First-principles data

When CO₂ (I4̄2d, No. 122) is calculated with r2SCAN+D3(BJ) (remark: doubtful: it includes the strain energy of another functional's geometry), the E_f is -1.00 eV/atom.